crystal  space group  case  method  remark  result
SrMn2SiGe  Cmcm  -  GGA-PBEsol  doubtful: it relaxed to a cell whose proportions differ from the given one's by over 8%  N(E) within ~0.4 eV of E_F 0.616 states/eV per atom; spin polarization P close to the Fermi level -34.52 %; Hill-averaged shear modulus G_H 57.67 GPa; VRH-averaged elastic modulus E 139.1 GPa; highest phonon frequency at q = 0 for the cell used in the calculation 371.5 1/cm; maximum spin magnetic moment on a single atom 2.060 μ_B
Rh2Pt9Au  P4/mmm  neutral gold-on-platinum antisite (site 3 of 4), 24-atom supercell, elemental reference states  MACE-MPA-0 (machine-learned potential)  -  E_f 0.4 eV
NpAs2  P4/nmm  neutral arsenic-site vacancy (5-fold site), 24-atom simulation cell, As-rich chemical potentials  MACE-MPA-0 (machine-learned potential)  -  E_f 1.9 eV
EuIrAl4Si2  P4/mmm  -  GGA-PBEsol  -  N(E) within ~0.4 eV of E_F 0.562 states/eV per atom; spin polarization P close to the Fermi level 54.65 %; maximum spin magnetic moment on a single atom 6.732 μ_B
Ca6Sn2O  Fm-3m  lead incorporated on the tin sublattice, substituted fraction x = 1/8  optPBE-vdW  -  energy of substitution 0.3 eV
Ba5B4O10F2  C2/c  beryllium incorporated on the boron sublattice (site 2 of 2), substituted fraction x = 1/8  HSE12  -  computed highest occupied to lowest unoccupied eigenvalue gap 3.533 eV; M_tot per cell 1 μ_B; maximum spin magnetic moment on a single atom 0.450 μ_B
Sc5Si3  P6_3/mcm  gadolinium incorporated on the scandium sublattice (8-fold site), substituted fraction x = 1/20  AM05+U  -  N(E) within ~0.4 eV of E_F 0.698 states/eV per atom; spin polarization P close to the Fermi level 1.11 %; M_tot per cell 7.417 μ_B; maximum spin magnetic moment on a single atom 6.969 μ_B
Pt2ZnGe2  P-3m1  -  r²SCAN  -  N(E) within ~0.2 eV of E_F 0.380 states/eV per atom